Simulation summary

tetragonal Sn$_{2}$TeSe [P4/mmm] by SevenNet-l3i5 (machine-learned potential) (remark: doubtful: the cell and its end members may not have kept one structure) → formation energy referenced to the Fm$\bar{3}$m phases of SnTe and SnSe 27.99 meV atom⁻¹
cubic Sn$_{4}$TeSe$_{3}$ [Pm$\bar{3}$m] by HSE06 hybrid DFT (remark: doubtful: it includes the strain energy of another functional's geometry) → formation energy referenced to the Fm$\bar{3}$m phases of SnTe and SnSe 14.39 meV atom⁻¹